Simulation summary

post-perovskite iron(III) oxide by HSE06 (on a learned potential's structures, which DFT didn't relax again where its forces were small, with any size correction from that potential's own relaxations, and in HSE06's lattice) -> E_m (H_i, 3D, HSE06) 1.14 eV